Computed values

At the HSE06 level, Pd on Si's site in 4H-SiC (P63mc) (4H polytype, charge +1, spin 1/2, on the hexagonal site of Si, about C3v symmetry, nucleus: C with 4 Si at 1.88 to 1.89 Å, 6.36 Å from the atom with the most spin, mean of 3 alike) shows an A(¹³C) principal value (smallest in magnitude) of 6.49 MHz, a principal ¹³C hyperfine coupling constant of intermediate magnitude of 6.55 MHz, a largest-magnitude principal value of the ¹³C hyperfine tensor of 10.4 MHz and a core-polarization correction to the ¹³C Fermi-contact hyperfine coupling of -1.20 MHz.
According to HSE06, substitutional Au in cubic diamond (carbon) (charge -1, spin 1, about C3v symmetry, nucleus: C with 3 C at 1.48 to 1.49 Å and 1 Au at 1.89 Å, 1.89 Å from the atom with the most spin) has an A(¹³C) principal value (smallest in magnitude) of -3.36 MHz, a principal ¹³C hyperfine coupling constant of intermediate magnitude of -3.36 MHz, a largest-magnitude principal value of the ¹³C hyperfine tensor of -7.08 MHz and a core-polarization correction to the ¹³C Fermi-contact hyperfine coupling of 0.45 MHz.